Computed values

Calculations on vacancy-assisted nickel migration in ScAl [Pm-3m] (on Al's site, paired with a vacancy of Al) with r2SCAN yield a Bader charge on Ni in the most stable configuration of -1.81 e, a local magnetic moment on Ni in the most stable configuration of 0.53 Bohr magnetons, a ground-state relaxation volume of -10.3 Å^3, a shortest Ni–Sc interatomic distance in the most stable configuration of 2.73 angstrom and a shortest Ni–Al interatomic distance in the most stable configuration of 3.14 angstrom.
With r2SCAN, we obtain for a substitutional nickel impurity (NiAg) in Ag [Fm-3m] (108-site supercell) a q_Bader(Ni) of 0.06 e, a closest Ni-Ag contact of 2.84 angstrom, an off-center displacement of Ni of 0.00 angstrom, a nearest-neighbour coordination of nickel of 12, a relaxation volume ΔV_rel of -8.0 Å^3 and a one-third of the trace of the elastic dipole tensor of -5.2 eV.